Calculated properties

monoclinic Ni2V2Ba2As3P [No. 5]
functional: r2SCAN
average distance between P and its 4 nearest neighbours: 2.307 Å
average distance between As and its 4 nearest neighbours: 2.422 Å

orthorhombic Al5As2P2Sb [No. 44]
functional: r2SCAN
average distance between P and its 4 nearest neighbours: 2.395 Å

monoclinic AlGa2InPN3 [No. 8]
functional: r2SCAN
average distance between P and its 4 nearest neighbours: 2.274 Å
average distance between N and its 4 nearest neighbours: 2.049 Å

monoclinic Ir4Ta2ScYP4 [No. 6]
functional: HSE06
average distance between P and its 4 nearest neighbours: 2.588 Å